{"compound": "the gas-phase protolysis Si(CH3)(NH2)3 + NH3 → Si(NH2)4 + CH4", "method": "ωB97X-D3(BJ)", "length of the reacting Si–C bond in the first reactant [angstrom]": 1.87, "Mayer bond order in reactant 1 of the Si–C bond involved in the reaction": 1.12, "Hirshfeld atomic charge on silicon in reactant 1 [e]": 0.45, "reacting H-N bond distance in reactant 2 [angstrom]": 1.01, "Mayer bond order in reactant 2 of the H–N bond involved in the reaction": 1.00}
{"compound": "the third transition state in the aqueous cleavage of the Si-C bond of SiF3-C6H5 (a cluster model of a low-k film, as made or after a plasma) by F⁻", "system": "3 further explicit waters, etchant at 1 mol/L, associative path; at this point: Si-C breaks and H transfer", "method": "B3LYP-D4/C-PCM", "Si–C_LG distance (LG: leaving group) [angstrom]": 2.176, "imaginary-mode frequency νi (magnitude) [cm-1]": 1322}